Simulation summary

clean InSb(110), neutral Be atom on In's site, 1.80 nm² cell by RPBE//r2SCAN+rVV10 (remark: r2SCAN+rVV10 missed its lab check) => segregation energy from the sixth atomic layer to the top atomic layer (negative if favourable) 0.45 eV, segregation energy from the sixth atomic layer to the second atomic layer (negative if favourable) 0.16 eV, segregation energy from the sixth atomic layer to the third atomic layer (negative if favourable) 0.00 eV, segregation energy from the sixth atomic layer to the fourth atomic layer (negative if favourable) 0.02 eV
interstitial oxygen near the interface between amorphous Al2O3 and the underlying amorphous InGaZn4O7, d = 6.4 Å from interface 2 into the a-InGaZn4O7, q = 0: bonded to 3 In, q = -2: bonded to 3 In, Fermi level at the valence-band maximum of amorphous InGaZn4O7, relative to O2 molecules by DFT (r2SCAN) (remark: one site in one model; the defect moves or rebonds away from this site; not checked against measurements) => formation energy (charge 0) 0.72 eV
the reaction N2H4* → NH2NH* + H* on Mo(110) precovered with 2.3 (EtCp) per nm², 1.75 nm² cell by RPBE//rev-vdW-DF2 (remark: the clean surface's cell may differ in width) => energy of the transition state less that on the clean surface, both relative to the gas 1.05 eV
isolated Al adatom at an Ti-alloyed A-type step edge on Al(111) (Ti in alternate edge sites) by r2SCAN+rVV10 (remark: this method missed its lab check on metal adatoms; the slab's magnetism may be an artefact; the added element's arrangement is assumed) => adsorption energy at the step's foot, from the free atom (negative if bound) -3.775 eV
gas-phase dissociative ionization e⁻ + HfH(NMe2)2 → HfH(NMe2)⁺ + NMe2 + 2 e⁻ by CCSD(T)//ωB97X-D3(BJ) (remark: not checked against measurements) => thermochemical threshold energy at 0 K 10.39 eV
interstitial H near the interface of amorphous Al2O3 on SnO(001), d = 0.0 Å from interface 1 into SnO, 1 O bond(s) for q = +1, 1 Sn bond(s) for q = -1 by r2SCAN+rVV10 (remark: one site in one model; shallow levels aren't counted; its depth differs with its charge) => stable charge across the gap of SnO 1 e
Ta (space group P4_2/mnm), Ni interstitial (Ni_i) by RPBE on r2SCAN geometries (remark: not checked against measurements) => solution energy (against bulk Ni) 1.40 eV
non-polar orthorhombic (Pbcn) Hf0.5Zr0.5O2 with Sn on 6.25% of the cation sites, clamped to the polar phase's (001) plane at -2% biaxial strain, in its own lowest orientation, one quasi-random Hf15Zr15Sn2O64 cell by DFT-LDA (remark: not checked against measurements) => energy relative to the polar Pca21 film 81.3 meV per formula unit